Co3O2F4 [P21/c] / r²SCAN+U shifted to the HSE06 gap / ε_∞: 4.37 / RI at 589 nm: 2.36 / optical anisotropy Δn (589 nm): 0.522